ωB97X-D3(BJ) run on RhCl3 + Ga(CH3)3 → Rh(CH3)Cl2 + Ga(CH3)2Cl TS (ligand exchange, gas phase), singlet pathway, elementary step 2 of 2 finished: d(Rh–Cl) for the bond broken by the reaction = 2.25 angstrom, Mayer bond order for the rhodium–chlorine bond that undergoes cleavage in the reaction = 0.87, d(Ga–C) for the bond broken by the reaction = 2.32 angstrom, Mayer bond order for the gallium–carbon bond that undergoes cleavage in the reaction = 0.29, Rh–C separation for the bond created by the reaction = 2.13 angstrom, Mayer bond order (MBO) of the Rh–C bond created during the reaction = 0.81
ωB97X-D3(BJ) run on protonolysis reaction RhCl3 + HN(CH3)2 → Rh(N(CH3)2)Cl2 + HCl in the gas phase (remark: a ground state's spin is unsure) finished: reacting Rh-Cl bond length in reactant 1 = 2.16 angstrom, Mayer bond order of the reacting Rh-Cl bond in the first reactant = 1.09, first reactant's Hirshfeld charge on rhodium = 0.47 e